Computed values

Compound, Case, Functional, Remark, Ir 4f7/2 core-level binding energy relative to E_F (calibrated against one experimental peak) [eV], Iridium 4f7/2 core-electron binding energy shift (ΔCEBE) from the same level in the substrate [eV]
bare Ir(111), "surface Ir atom (bonded to 9 Ir, and to 2 C of the adsorbate; 0.1 Å above the adsorbate-free surface's top heavy atom; one of 2 alike) beside intact adsorbed aniline, coverage 0.98 per nm²", PBEsol ΔSCF on r²SCAN+rVV10 geometries, "its lab check passed, but had no case like this", 60.65, -0.16